When CsCo<sub>2</sub>Cl<sub>6</sub> (space group C2/m) is calculated with r²SCAN+U+rVV10, the d<sub>NN</sub>(Co–Cl) is 2.40 angstrom and the d<sub>NN</sub>(Cs–Cl) is 3.50 angstrom.

When Li<sub>2</sub>TaO<sub>3</sub> (space group Immm) is calculated with DFT-r2SCAN, the orbital-resolved DOS at E<sub>F</sub> for Ta 5d (eV⁻¹ per Ta atom) is 0.87 and the orbital-resolved DOS at E<sub>F</sub> for O 2p (eV⁻¹ per O atom) is 0.070.

We ran DFT-r2SCAN on YSc<sub>4</sub> (space group I4/mmm) and found that its absorption cross section per particle volume (C<sub>abs</sub>/V) for a small sphere immersed in water, 400 to 700 nm is 23 μm²/μm³ and its absorption cross section per particle volume (C<sub>abs</sub>/V) for a small sphere immersed in water, 700 to 1350 nm is 6.8 μm²/μm³.

When Tl<sub>2</sub>CrU<sub>2</sub>S<sub>6</sub> (space group C2/m) is calculated with r²SCAN+rVV10, the per-atom electron population of the occupied Tl(6s) states is 1.9, the Tl 6s-band center vs. E<sub>F</sub> (occupied states) is -5.45 eV, the per-atom electron population of the occupied Tl(6p) states is 0.9, the per-atom electron population of the occupied Cr(3d) states is 4.6, the Cr 3d-band center vs. E<sub>F</sub> (occupied states) is -3.14 eV and the per-atom electron population of the occupied U(6d) states is 2.2.

When CaCo4Si6 (space group I-42m) is calculated with DFT-r2SCAN, the d<sub>NN</sub>(Co–Si) is 2.19 angstrom and the d<sub>NN</sub>(Ca–Co) is 2.90 angstrom.

When Cs2BaThSe4 (space group P2/m) is calculated with DFT-HSE06, the computed electronic band gap is 2.61 eV.

We ran r²SCAN+U+rVV10 on Ag<sub>2</sub>VCl<sub>5</sub> (space group Imm2) and found that its splitting between the top valence band and the next same-spin band is 0.02 eV.

We ran DFT-r2SCAN on WFeB<sub>2</sub> (space group Pnma) and found that its unsigned on-site spin magnetic moment (Fe, w/ SOC) is 1.84 μB.

When AlBi4Sr4 (space group P42/nmc) is calculated with r²SCAN+rVV10, the unscreened Drude plasma energy is 1.73 eV, the lowest principal unscreened plasma frequency is 1.63 eV, the lowest volume plasmon energy E<sub>p</sub> is 11.69 eV, the total solar absorptance of an opaque surface is 68 %, the visible light transmission (VLT) through a 10 nm film is 47 % and the width of the hyperbolic region is 0.00 eV.

When Cr<sub>2</sub>O(PO<sub>4</sub>) (space group C2/c) is calculated with r²SCAN+U, the per-atom electron population of the occupied Cr(3d) states is 4.2, the mean energy of the filled chromium 3d states measured from the valence band edge is -3.01 eV, the per-atom electron population of the occupied P(3p) states is 1.0, the mean energy of the filled phosphorus 3p states measured from the valence band edge is -8.28 eV, the per-atom electron population of the occupied O(2p) states is 5.1 and the mean energy of the filled oxygen 2p states measured from the valence band edge is -5.76 eV.

We ran DFT-r2SCAN on Ba2Pt3InSn4 (space group P-4m2) and found that its d<sub>NN</sub>(Pt–Sn) is 2.69 angstrom, its d<sub>NN</sub>(In–Sn) is 2.86 angstrom and its d<sub>NN</sub>(Ba–Sn) is 3.58 angstrom.

We ran r²SCAN+rVV10 on C<sub>14</sub>H<sub>11</sub>ClN<sub>2</sub>OS (space group P-1) and found that its average QTAIM charge of C is 0.17 e, its average QTAIM charge of H is 0.15 e, its average QTAIM charge of O is -1.21 e, its average QTAIM charge of N is -1.32 e, its average QTAIM charge of S is -0.02 e and its average QTAIM charge of Cl is -0.23 e.

We ran DFT-r2SCAN on Y<sub>2</sub>MgCo<sub>2</sub> (space group C2/c) and found that its B<sub>0</sub> is 57 GPa.

We ran DFT-r2SCAN on GeIrSe (space group P21) and found that its m*<sub>h</sub>,b is 0.56 m_e, its valence-band hole effective mass at an angle of 12° to a is 0.60 m_e and its hole effective mass at 12° from the normal to the ab plane is 0.83 m_e.

When Rb<sub>3</sub>TiF<sub>7</sub> (space group P4/mbm) is calculated with DFT-r2SCAN, the ∂E<sub>g</sub>/∂p is -13.1 meV/GPa, the computed band-gap deformation potential dE_g/d ln V is 0.38 eV, the computed change in the smallest direct energy gap per unit volumetric strain is 0.38 eV and the bulk modulus is 28.7 GPa.

We ran DFT-r2SCAN on Ca<sub>2</sub>InSn<sub>5</sub> (space group Pbam) and found that its ω<sub>p</sub> is 5.80 eV, its RMS Fermi velocity is 9.12 ×10⁵ m/s, its λ × ρ<sub>0</sub> is 14.4 ×10⁻¹⁶ Ω m², its lowest Drude plasma frequency is 5.61 eV, its largest principal value of ω<sub>p</sub> is 6.02 eV and its ρλ product along the best axis is 13.4 ×10⁻¹⁶ Ω m².

When Au<sub>3</sub>Ge<sub>2</sub> (space group Cmcm) is calculated with DFT-r2SCAN, the average QTAIM charge of Au is -0.33 e and the average QTAIM charge of Ge is 0.49 e.

We ran DFT-r2SCAN on MgCoP (space group P4/nmm) and found that its largest spin magnetic moment in an atom-centered sphere is 0.81 μB.

When BaAu2In2 (space group Pnma) is calculated with DFT-r2SCAN, the color coordinate L* is 80, the a* value is 6, the b* value is 8 and the CIELAB chroma C* is 10.

When BaSb<sub>2</sub>B<sub>2</sub>O<sub>7</sub> (space group R32) is calculated with DFT-r2SCAN, the ∂E<sub>g</sub>/∂p is -36.7 meV/GPa, the computed band-gap deformation potential dE_g/d ln V is 2.83 eV, the computed change in the smallest direct energy gap per unit volumetric strain is 3.37 eV and the bulk modulus is 77.2 GPa.

When Sr<sub>3</sub>Ni<sub>2</sub>As<sub>4</sub> (space group C2/m) is calculated with DFT-r2SCAN, the bulk resistivity times mean free path along the axis where the product is largest is 75.1 ×10⁻¹⁶ Ω m².

When iridium-193 Mössbauer spectra of IrPt<sub>5</sub> (space group Cmmm) is calculated with DFT-r2SCAN, the chemical isomer shift of Ir relative to iridium metal is -0.71 mm/s.

When K<sub>2</sub>AgUCl<sub>8</sub> (space group P2/m) is calculated with r²SCAN+U, the magnetization is 0.029 T.

We ran DFT-r2SCAN on CuVO3F (space group P-1) and found that its C44 is 51.7 GPa, its C55 is 45.6 GPa, its C66 is 70.9 GPa, its C14 is -5.5 GPa, its C15 is 12.8 GPa and its C16 is -39.8 GPa.